{"compound": "Ge (germanium)", "system": "Mn at a substitutional site (MnGe), most stable geometry for each charge state", "method": "r2SCAN meta-GGA", "Ω_rel for q = -1 with EF at the valence-band maximum [Å^3]": 3.7, "ΔV_rel (q = -1, EF = EC) [Å^3]": -3.7, "slope of defect formation energy vs. (001) biaxial tensile strain, charge state -1, Fermi level at VBM [meV/%]": -22, "dE_f/dε for uniaxial stress ∥ [110] (ε > 0 in tension, q = -1, EF = E_VBM, min. over orientations) [meV/%]": -11, "max. dE_f/dε over orientations (uniaxial stress ∥ [110], tensile ε > 0, q = -1, EF = E_VBM) [meV/%]": -11}
{"compound": "AlSc", "space_group": "Pm-3m, #221", "system": "Sc self-interstitial (Sc_i), forcing a single Al atom off its regular site", "method": "r2SCAN meta-GGA", "remark": "may depend on the cell's size; it's magnetic in only some functionals", "Ω_rel (supercell size: 216 sites) [Å^3]": 42.8, "distance from the point-defect atom to the closest aluminum atom [Å]": 2.87, "local magnetic moment of the Sc defect atom, positive when parallel to the cell's total moment [μ_B]": 0.54}
{"compound": "Pt (platinum)", "system": "Ge at a substitutional site (GePt)", "method": "RPBE", "remark": "the same calculation in PBEsol missed its lab check", "Ω_rel [Å^3]": -0.3, "slope of the defect formation energy versus biaxial strain in the (111) plane (tensile positive) [meV/%]": 3, "strain derivative of the defect formation energy under uniaxial tension along [100] [meV/%]": 1}
{"compound": "zinc-blende GaP", "space_group": "F-43m", "system": "interstitial F, in the lowest form on its migration path", "method": "HSE06 hybrid DFT", "remark": "not checked against measurements", "Ω_rel for q = -1 with EF at the valence-band maximum [Å^3]": 6.4, "ΔV_rel (q = -1, EF = EC) [Å^3]": 9.5}
{"compound": "quartz (silicon(IV) oxide)", "space_group": "P3221, #154", "system": "As–B complex (AsSi–BSi), most stable geometry for each charge state", "method": "r2SCAN meta-GGA", "remark": "not checked against measurements", "V_rel (q = 0) [Å^3]": -11.1, "slope of the defect formation energy versus biaxial strain in the (001) plane (tensile positive) for charge state 0 [meV/%]": 53, "dE_f/dε for uniaxial stress ∥ [100] (ε > 0 in tension, q = 0, min. over orientations) [meV/%]": 13, "rate of change of the formation energy with uniaxial-stress tensile strain along [100], q = 0, highest value over orientations [meV/%]": 36}
{"compound": "theta-aluminum(III) oxide", "space_group": "C2/m, #12", "system": "Hf atom occupying an Al lattice site (HfAl), most stable geometry for each charge state", "method": "HSE06 hybrid DFT", "remark": "not checked against measurements", "Ω_rel for q = -1 with EF at the valence-band maximum [Å^3]": 13.1, "ΔV_rel (q = -1, EF = EC) [Å^3]": 5.8, "slope of defect formation energy vs. (001) biaxial tensile strain, charge state -1, Fermi level at VBM [meV/%]": -285, "strain derivative of the defect formation energy under uniaxial tension along [100], charge state -1, Fermi level at the VBM [meV/%]": -102}
{"compound": "SiC (carborundum)", "space_group": "P63mc, #186", "system": "germanium substituting for silicon at a double Shockley-type stacking fault on (0001), (6,2) in Zhdanov notation,, 4H polytype, Zhdanov stacking sequence running towards the silicon face, in the 0 charge state", "method": "r²SCAN (VASP)", "relaxation volume Ω_rel in the bulk-like region distant from the fault [Å^3]": 3.0}
{"compound": "α-elemental iron", "system": "In at a substitutional site (InFe)", "method": "RPBE", "remark": "this method missed its lab check", "Ω_rel [Å^3]": 12.3, "slope of the defect formation energy versus biaxial strain in the (110) plane (tensile positive) [meV/%]": -151, "strain derivative of the defect formation energy under uniaxial tension along [100] [meV/%]": -40}